First-principles data

At the PBEsol+DMFT level, tetragonal Ba₂CoAuN in P4/mmm, no. 123 shows a max. long-lived d moment (PM state) of 1.133 μB, a largest instantaneous d-shell magnetic moment of 1.822 μB and a QP mass enhancement of 2.871.
According to GW (G0W0@PBE), Co2AlSi in Fm-3m (spins ferromagnetic) has a calculated E_gap of 0.0 eV.